Computed values

According to PBEsol, a sheet of Si4SeS7 (remark: doubtful: it includes the strain energy of another functional's geometry) has a ΔH_f of -0.63 eV/atom.
At the PET-OMAD-S (machine-learned potential) level, PtIn2 (Fm-3m) shows a ΔH_f of -0.47 eV/atom.
According to PET-OMat-S (machine-learned potential), AgCuS (Cmcm) has a ΔH_f of -0.12 eV/atom.
At the r2SCAN+rVV10 level, MoSSe (Cm) shows a ΔH_f of -0.91 eV/atom.
According to SevenNet-0 (machine-learned potential), α-gallium(III) phosphate (P3121) has a ΔH_f of -2.16 eV/atom. Experiment gives GaPO4 (P3121) a formation enthalpy of -1413 kJ/mol, or -2.441 eV/atom (trigonal).
According to SevenNet-0 (machine-learned potential), Ca4Li7Al (P2/m) has a ΔH_f of -0.06 eV/atom.
According to PBEsol, MgZnGe2O6 (Cm) has a ΔH_f of -1.73 eV/atom.
According to PET-OMat-S (machine-learned potential), AgP2BiSe6 (P21) has a ΔH_f of -0.16 eV/atom.
At the PBE+D3(BJ) level, In2Al2GaAs5 (C2) (remark: doubtful: it includes the strain energy of another functional's geometry) shows a ΔH_f of -0.30 eV/atom.
At the PBE level, Si2GeN4 (P21/m) (remark: doubtful: it includes the strain energy of another functional's geometry) shows a ΔH_f of -0.65 eV/atom.
At the PBEsol level, NiGe (R-3m) shows a ΔH_f of -0.14 eV/atom.
According to MACE-MPA-0 (machine-learned potential), CdHfAs2O8 (I-4m2) has a ΔH_f of -1.93 eV/atom.
According to PW91, MnRh (Pm-3m) (remark: doubtful: it includes the strain energy of another functional's geometry) has a ΔH_f of -0.24 eV/atom.
At the PBE level, Pb2Si4C5Ge (Pm) shows a ΔH_f of 0.51 eV/atom.
According to PBEsol, Mg3CdMnZnO6 (Cm) has a ΔH_f of -1.97 eV/atom.
According to MACE-MPA-0+D3(BJ) (machine-learned potential), a sheet of Sb2AsClBr2 (Pmn21) (number of layers: 1) (remark: doubtful: the cell's symmetry or starting geometry may have kept it from a lower structure) has a ΔH_f of -0.44 eV/atom.